Simulation summary

formula & system & theory & remark & ordinary RH at 295 K (low-field limit, negative if electron-like) [×10⁻¹⁰ m³/C] \\
\hline
L12 ScPd₃ & r²SCAN geometry & PBEsol + Boltzmann transport with a constant relaxation time & the same calculation in r2SCAN missed its lab check on Hall coefficients for a constant mean free path & 1.42 \\
CsCl-type LiPb & r²SCAN geometry & PBEsol + Boltzmann transport with a constant mean free path & the same calculation in r2SCAN missed its lab check; the lattice has imaginary phonons at 295 K in one or more functionals & -0.157 \\